First-principles data

- monoclinic PdInTe₄ in C2/m: r2SCAN+rVV10 mean energy of the filled tellurium 5s states measured from the Fermi level -11.36 eV, tellurium 5p occupation number per atom 4.1, mean energy of the filled tellurium 5p states measured from the Fermi level -3.05 eV
- triclinic Cu₂InRuO₆ in P-1: r²SCAN single-crystal elastic constant C44 57.5 GPa, single-crystal elastic constant C55 54.4 GPa, single-crystal elastic constant C66 42.8 GPa, single-crystal elastic constant C14 -2.7 GPa, single-crystal elastic constant C15 -27.1 GPa, single-crystal elastic constant C16 -23.5 GPa
- monoclinic Al₄SnS₇ in Pc: r2SCAN+SOC SOC-induced valence-band spin splitting 0.00 meV, spin splitting of the conduction band 88 meV
- SrPdGa4 in Cmcm: r²SCAN ħω_p 4.61 eV, rms band velocity at the Fermi level 7.09 ×10⁵ m/s, ρ·λ 17.7 ×10⁻¹⁶ Ω m², ωp,min 3.82 eV, maximum plasma energy ħω_p 5.45 eV, resistivity–mean free path product along the best axis 12.8 ×10⁻¹⁶ Ω m²
- tetragonal ScMnAl₅ in P4/mmm: r²SCAN shortest Mn–Al distance 2.50 Å, nearest-neighbour spacing d(Al–Al) 2.69 Å, shortest Sc–Al distance 2.90 Å
- KTl2CrCl6 in P21/c: r2SCAN+U+rVV10 potassium 3p occupation number per atom 6.0, occupied K 3p band centre relative to the VBM -11.95 eV, thallium 6s occupation number per atom 1.9, occupied Tl 6s band centre relative to the VBM -2.94 eV, thallium 6p occupation number per atom 0.7, chromium 3d occupation number per atom 4.4
- tetragonal Zr₃Sb in I-4: r²SCAN single-crystal elastic constant C11 177 GPa, single-crystal elastic constant C12 92.2 GPa, single-crystal elastic constant C13 64.8 GPa, single-crystal elastic constant C33 194 GPa, single-crystal elastic constant C44 51.9 GPa, single-crystal elastic constant C66 51.7 GPa
- Cs2NaTbCl6 in Fm-3m: r2SCAN+rVV10 conduction-band density-of-states effective mass 3.6 m_e, Nc at 300 K 1.7e+20 per cm³, CB1–CB2 separation 0.00 eV, hole mass 2.4 m_e, hole DOS effective mass 8.9 m_e, effective valence band density of states (300 K) 6.7e+20 per cm³